First-principles data

Formula, Symmetry, System, Method, Result
Pd6Si, "P4/mmm, tetragonal", 2 GPa, OFR2, volume per atom 14.7 Å^3/atom
Al7P6Sb, "Cm, monoclinic", -, DFT-HSE06, calculated smallest valence-to-conduction band gap at the same k-point 1.212 eV